Task: estimate the r2SCAN on r2SCAN+rVV10 geometries result for a surface Ir atom (bonded to 9 Ir, and to O of the adsorbate; level with the adsorbate-free surface's top heavy atom) beside intact adsorbed MoOCl4 on bare (111)-oriented iridium surface (at a coverage of 0.98/nm²) (remark: partly dissociated, with a bond stretched by over 18%; at best metastable, as a reacted form is lower).
Answer: ground-state QTAIM charge of Ir 0.15 e and Bader charge on Ir in the core-hole state, including the charge of the hole -0.01 e